Calculated properties

compound & symmetry & method & remark & N(E) within ~0.2 eV of E$_{F}$ [states/eV per atom] & average Fermi velocity [10⁵ m/s] \\
\hline
Cd1 La3 & Pm-3m & AM05 & doubtful & 1.249 & 3.204 \\